Simulation summary

| formula | system | functional | remark | quadrupole coupling C_Q of ¹⁷O [MHz] |
|---|---|---|---|---|
| glassy InGaZnO4 | O atom (bonded to 4 In; 3.94 Å from the defect) at interstitial H (charge -1; as H on metal; nearest metals Ga at 1.6 Å, Zn at 2.0 Å, Ga at 2.8 Å, In at 3.0 Å and Ga at 3.3 Å) | HSE06 on r²SCAN geometries | such values missed their lab check; a learned potential made the glass; usually not the lowest form at this charge; includes a lasting rearrangement of the glass | -2.82 |